1. hexagonal Sc2ZnSnO6 in P-6m2, no. 187: LDA calculated band gap 0.4 eV
2. cubic Y2RuMnO6 in Fm-3m, no. 225: GGA-PBE (remark: doubtful) density of states within about 0.2 eV of the Fermi level 0.259 states/eV per atom